DFT results

Within DFT (PBEsol), the (11-20) surface of GeSi3C3Sn (P3m1) (5.0 Å film) is found to have a mean distance to the nearest neighbour of 1.909 Å, a distance between the film's outermost nuclei of 4.752 Å and a shortest distance between two atoms of 1.577 Å.
the rutile TiO2 (1 0 1) surface (t_film = 7.5 Å) was studied in DFT (PBE), where its surface energy equals 1.08 J/m². Experimentally, TiO2 (rutile, P42/mnm) has a mean surface energy of 2.2 J/m² (calorimetry).
Within DFT (PBEsol), the (0001) surface of eta-TiNi3 (P63/mmc) (18.7 Å film) (remark: doubtful) is found to have a density of states within about 0.2 eV of the Fermi level of 0.300 states/eV per atom.
A neutral Zr_Hf center (site 2 of 2) in ordered Hf0.75Zr0.25O2 (P-4m2, #115) (48 atoms per supercell) was studied in r2SCAN meta-GGA, where its mean outward shift of the defect site's first shell of neighbours equals 0.013 Å and its largest shift of a host atom equals 0.013 Å.
Within DFT (PBEsol), Zr3SiO8 (P2/m, #10) is found to have a volume of 11.5 Å³ per atom.
ordered Ga2Te2.5S0.5 (P1, #1) was studied in DFT (PBE), where its longitudinal speed of sound in a polycrystal equals 2.863 km/s, its transverse speed of sound in a polycrystal equals 1.708 km/s and its elastic Debye temperature equals 177.9 K.
Within PET-MAD-S 1.6 (machine-learned potential), the (010) surface of HfTaSi (Amm2) (7.1 Å film) is found to have a surface energy of 2.20 J/m².
TiZrGe2Si2 (F222, #22) was studied in DFT (PBEsol), where its volume equals 15.9 Å³ per atom.
Within MACE-MPA-0 (machine-learned potential), a neutral Al_In center in InAl3C3 (P-6m2, #187) (28-atom simulation cell, with respect to the elemental phases) is found to have a defect formation energy of -0.55 eV.
Within PBE+D3(BJ), TaW3S6Te2 (P3m1, #156) (remark: doubtful) is found to have a density of states within about 0.4 eV of the Fermi level of 0.241 states/eV per atom.
the PbSnSeTe (11-20) surface (R3m, #160) (t_film = 8.8 Å) was studied in SCAN, where its ionization potential equals 4.72 eV.
Within DFT (PBE), the AuCrO2 (11-20) surface (R-3m, #166) (t_film = 7.6 Å) is found to have a net moment of 0.75 μB per atom.
The (001) surface of diamond cubic Si (Fd-3m) (5.4 Å film, hydrogen-capped) was studied in HSE06 hybrid DFT, where its computed band gap equals 2.77 eV. Measurements on bulk Si (Fd-3m) find a band gap of 1.11 eV (300 K).
Within DFT (PBEsol), the (101) surface of Zr2Si (I4/mcm) (10.3 Å film) is found to have a work function of 3.40 eV.
the Co2CuAl (0 0 1) surface (C2/c, #15) (t_film = 6.2 Å) was studied in DFT (PBEsol), where its net moment equals 0.64 μB per atom.
The (11-20) surface of 4H-ZnS (P63mc) (3.8 Å film) was studied in HSE06@PBE, where its electron affinity equals 2.84 eV. Experimentally, ZnS (phase not stated) has an electron affinity of 4 eV.
Within AM05, a Cd_Ga center (site 2 of 4) in Ga2AlSb3 (P1, #1) (1 out of 8) is found to have a computed gap between filled and empty levels of 0.000 eV.
the MnFe3 (11-20) surface (R-3m, #166) (t_film = 6.0 Å) was studied in PET-OMat-S (machine-learned potential), where its surface energy equals 2.60 J/m².
In3PSb2 (P3m1, #156) was studied in DFT (PBE), where its density of states within about 0.2 eV of the Fermi level equals 0.051 states/eV per atom.
The (11-20) surface of SiGe (P3m1) (4.0 Å film, hydrogen-capped) was studied in DFT-LDA, where its ionization potential equals 5.16 eV.
Within HSE06@PBE, a neutral Ge_Si center (site 3 of 4) in SnGeSi4N8 (Pm, #6) (28 atoms per supercell) is found to have a computed widest gap near the Fermi level of 4.149 eV and a computed gap between filled and empty levels of 4.149 eV.
Within MACE-MPA-0 (machine-learned potential), Na2Li2TaNb3O12 (R3, #146) is found to have a shear modulus (Hill average) of 47.70 GPa, a Young's modulus (Hill average) of 122.2 GPa, an elastic constant C11 of 168.4 GPa, an elastic constant C12 of 48.77 GPa, an elastic constant C13 of 53.72 GPa and an elastic constant C33 of 187.5 GPa.
the LiPt (11-20) surface (P-6m2, #187) (t_film = 4.1 Å) was studied in DFT-LDA (remark: doubtful), where its density of states within about 0.2 eV of the Fermi level equals 0.821 states/eV per atom.
the Hf2ZrWC4 (0 1 0) surface (C2/m, #12) (t_film = 6.4 Å) was studied in r2SCAN meta-GGA, where its computed band gap equals 0.00 eV.
BAl3N4 (Pm, #6) was studied in PBEsol+D3(BJ), where its computed band gap equals 3.86 eV.
Within SevenNet-l3i5 (machine-learned potential), SrPbHfTiO6 (Pmm2, #25) is found to have a bulk modulus of 122 GPa.
the NaCl-type BaSe (1 1 0) surface (t_film = 14.1 Å) was studied in DFT (PBE), where its ionization potential equals 3.90 eV. In experiments on BaSe (cubic, Fm-3m), the ionisation energy is 4.7 eV (298 K, photoelectric threshold).
A neutral V_Se center (site 1 of 4) in ordered GaSe0.5S0.5 (P3m1, #156) (48-atom simulation cell, with respect to the elemental phases) was studied in SevenNet-0+D3(BJ) (machine-learned potential), where its defect formation energy equals 2.03 eV.
Within vdW-DF2, the CoNiSi2 (0 0 1) surface (P21, #4) (t_film = 4.4 Å) is found to have a work function of 4.74 eV.
Within r2SCAN meta-GGA, TaMo3S8 (Pmm2) is found to have a density of states within about 0.4 eV of the Fermi level of 0.216 states/eV per atom.
Within MACE-MPA-0 (machine-learned potential), InAlO3 (R3m, #160) is found to have a lowest optical phonon at the zone centre (negative if imaginary) of 175.8 cm⁻¹.
Within r2SCAN meta-GGA, a neutral V_In center in a sheet of ordered In0.5Ga0.5S (36 atoms per supercell) (remark: doubtful) is found to have an electron affinity of 6.39 eV.